rhombohedral V₂WNb₂ (R-3m) by MACE-MPA-0 (machine-learned potential) -> formation energy from the elements 0.04 eV per atom
trigonal ZnAs₂ (P-3m1) by PET-OMat-S (machine-learned potential) -> formation energy from the elements 0.09 eV per atom; vs measured: ZnAs2 (P21/c): formation enthalpy = -0.11 eV/atom (298 K)
orthorhombic TiV₂CrN₄ (Cmmm) by PET-OMat-S (machine-learned potential) -> formation energy from the elements -1.06 eV per atom
trigonal Ta₅W₄ (P-3m1) by DFT-r2SCAN (remark: doubtful: it includes the strain energy of another functional's geometry) -> formation energy from the elements -0.09 eV per atom
Mg2NbO3 (C2/m) by DFT-PBEsol (remark: doubtful: it relaxed to a cell whose proportions differ from the given one's by over 8%) -> formation energy from the elements -2.24 eV per atom
tetragonal Pt₃Ni₃GeSi₅ (P4mm) by DFT-r2SCAN -> formation energy from the elements -0.41 eV per atom
monoclinic Mg₃Sn₃Se₄Te₂ (C2/m) by SevenNet-0 (machine-learned potential) -> formation energy from the elements -0.65 eV per atom
trigonal MgZn₇S₅Se₃ (P3m1) by SevenNet-0 (machine-learned potential) -> formation energy from the elements -0.83 eV per atom